First-principles data

Task: estimate the r2SCAN with semicore states result for an O atom (bonded to 2 In and 1 Ga at 1.88 to 2.22 Å) in amorphous indium gallium zinc oxide with an atomic ratio of In:Ga:Zn = 4:2:3 (defect-free quenched configuration #3) (remark: such values missed their lab check; a learned potential made the glass).
Answer: nuclear quadrupole coupling constant C_Q of ¹⁷O 2.80 MHz